First-principles data

HISS run on monoclinic HfO2 (P21/c), Br on O's site, on the O site with 3 Hf neighbours at a mean 2.08 Å, net spin 1 μB at charge +2 and 0 μB at charge +1 (remark: it has rearranged away from the named sites; one charge is never the lowest (negative U); such values missed their lab check) finished: relaxation energy (charge +2, from the geometry of charge +1) = 1.33 eV, Huang Rhys factor (charge +2, from the geometry of charge +1) = 50, effective phonon energy (charge +2, along the +2/+1 configuration coordinate) = 23 meV, relaxation energy (charge +1, from the geometry of charge +2) = 1.54 eV, Huang Rhys factor (charge +1, from the geometry of charge +2) = 56, effective phonon energy (charge +1, along the +2/+1 configuration coordinate) = 24 meV